1. AlBN$_{2}$ [P-4m2], P = 2.5 GPa: HSE06+BSE index of refraction at 589 nm (excitons included) 2.274
2. ordered Ca$_{2}$MgS$_{0.5}$Se$_{2.5}$ [C2/m]: LDA harmonic mean of the directional hole effective masses 0.402 m_0, energy relative to the composition-weighted average of Mg$_{6}$SSe$_{5}$ and Ca$_{6}$SSe$_{5}$ in their C2/m forms 26.27 meV/atom
3. Al$_{2}$BP$_{3}$ [P3m1], +1% [0001] uniaxial strain: LDA calculated electronic band gap 0.94 eV
4. Mg$_{2}$Pb$_{5}$S$_{5}$Se$_{2}$ [R3m]: PBEsol G$_{Hill}$ 32.25 GPa, VRH-averaged elastic modulus E 82.30 GPa, second-order elastic constant C$_{11}$ 96.70 GPa, second-order elastic constant C$_{12}$ 37.78 GPa, second-order elastic constant C$_{13}$ 46.37 GPa